Computed values

ωB97M(2)//PBE0-D3(BJ) predicts that gaseous Fe(Me-amd)3 (Me-amd: N,N'-dimethylacetamidinato) (remark: a ground state's spin is unsure) has an energy of the doublet relative to the sextet of -67.1 kJ/mol and an energy of the quartet relative to the sextet of 12.0 kJ/mol.